DFT results

Compound, Space group, Case, Method, Result
CdZn3S2Te2, P3m1, "As substituting for Te (site 1 of 2), 1 in 8", r²SCAN, lattice constant a 4.120 Å; lattice constant c 13.59 Å; mean distance from the doped site to its 4 nearest neighbours 2.396 Å; change in volume per atom -1.970 %
orthorhombic Ca₂Ir₄CuGe₃, C222, "silicon on the germanium site (4-fold site), 1 out of 9", r²SCAN, lattice constant a 5.885 Å; lattice constant b 5.887 Å; lattice constant c 10.14 Å; mean distance from the doped site to its 4 nearest neighbours 2.405 Å; change in volume per atom -0.537 %
tetragonal UGeTe, I4/mmm, "niobium on the uranium site, 25% Nb-doped", GGA-PBEsol, lattice constant a 4.002 Å; lattice constant c 16.84 Å; mean distance from the doped site to its 9 nearest neighbours 2.910 Å; change in volume per atom -3.532 %
rhombohedral MgLa₂GeO₆, R3̄, "indium on the magnesium site, 1 out of 4", r²SCAN, lattice constant a 5.594 Å; lattice constant c 13.47 Å; mean distance from the doped site to its 6 nearest neighbours 2.176 Å; change in volume per atom 3.686 %